DFT results

monoclinic Na5PbSb (space group Cm) by DFT-r2SCAN -> net magnetic moment μ 0.0 Bohr magnetons per atom
KGaSnO4 (space group C2/m) by DFT-r2SCAN -> net magnetic moment μ 0.0 Bohr magnetons per atom
monoclinic Li2AuP (space group C2/c) by r2SCAN+rVV10 -> net magnetic moment μ 0.0 Bohr magnetons per atom
CdHfF6 (space group Fm-3m) by DFT-r2SCAN -> net magnetic moment μ 0.0 Bohr magnetons per atom